Simulation summary

When [CeF(H₂O)₇]²⁺(aq) (dodecahedral, doublet) is calculated with B3LYP-D4/C-PCM with 12 explicit outer waters (remark: a structure keeps a stray imaginary mode), the d_avg(Ce–F) is 2.307 Å, the mean Ce–O(water) bond distance is 2.615 Å, the total number of HBs donated to the outer solvating waters is 13 and the number of H-bonds accepted from outer-shell waters is 6. We ran B3LYP-D4/C-PCM with 12 explicit outer waters on [CeF₅(OH)]3− in water (octahedral, S = 1/2) and found that its d_avg(Ce–F) is 2.360 Å, its mean bond length ⟨Ce–OH⟩ is 2.417 Å, its total number of HBs donated to the outer solvating waters is 1 and its number of H-bonds accepted from outer-shell waters is 12.